Computed values

GeTe (space group R3m, No. 160), polar rhombohedral structure, in biaxial tension in (0001), equal strains in the plane, free along its normal by r2SCAN => average biaxial true stress at 0.8% equibiaxial strain 0.74 GPa, average biaxial true stress at 2% equibiaxial strain 1.75 GPa